Computed values

formula & space group & case & measured & method & result \\
\hline
HfWC2 & P63/mmc, no. 194 & - & - & DFT-r2SCAN & volume 11 A^3/atom \\
CuTl2 & Fm-3m, no. 225 & NSP calculation & - & DFT-r2SCAN & formation energy per atom 0.2 eV atom⁻¹ \\
moly disulfide & P63/mmc, no. 194 & - & electronic permittivity 6.25 (2H, single crystal, along c, 298 K, infrared reflectance) & DFT (LDA) & optical dielectric constant 12.74; wavenumber of the lowest optical phonon at the Γ point 35 cm-1; highest zone-centre vibrational frequency including the LO shift 475 cm-1; average Born effective charge of Mo -1.05 e; maximum principal refractive index n_max 3.93 \\
BaAgGe & P63/mmc & - & - & DFT-r2SCAN & mass density 6.09 g/cm3; cohesive energy 3.38 eV atom⁻¹; DOS at the Fermi level 0.876 per eV per atom \\
SnIF & Pnma & - & - & DFT-HSE06 & calculated E_g^dir 3.38 eV \\
PbHfS3 & R3c & - & - & DFT-HSE06 & calculated E_g^dir 2.14 eV \\
NaTl3F4 & R-3m & - & - & DFT-PBE & volume 20 A^3/atom \\
CaMg2Hg & Cmcm, no. 63 & - & - & DFT-r2SCAN & formation energy per atom -0.3 eV atom⁻¹ \\
Pb2ZrTiO6 & I4mm & - & - & DFT-r2SCAN & mass density 7.94 g/cm3; signed distance to the hull of all other phases (positive above) 31 meV/atom; cohesive energy 5.92 eV atom⁻¹ \\
Ge6SiAs4 & Cm, no. 8 & - & - & r2SCAN+rVV10 with independent particles and HSE06's gap & high-frequency dielectric constant ε_∞ in the independent-particle approximation 14.30; polarization anisotropy of the absorption onset 0.27 eV; theoretical maximum solar cell efficiency for a film 30 nm thick 6.8 %; linear absorption coefficient at a wavelength of 589 nm 18.17 per μm \\
Rb2MgH4 & Pnma, no. 62 & - & - & r2SCAN+rVV10 & magnetization M 0.0 μB/atom \\
ordered Ba0.5Sr0.5Cu2As2 & P4mm, no. 99 & - & - & DFT-r2SCAN & formation energy per atom -0.6 eV atom⁻¹ \\